First-principles data

- Ru<sub>2</sub>MnGe (space group Fm-3m): r²SCAN volume 13.3 Å³/atom
- Lu<sub>2</sub>Y<sub>2</sub>C<sub>3</sub> (space group I2<sub>1</sub>3): r²SCAN volume 16.7 Å³/atom
- ordered K<sub>0.25</sub>Na<sub>2.75</sub>AlF<sub>6</sub> (space group R3): HSEsol volume 12.0 Å³/atom
- CeBa3Se7 (space group Imm2, #44): r2SCAN+rVV10 volume 30.9 Å³/atom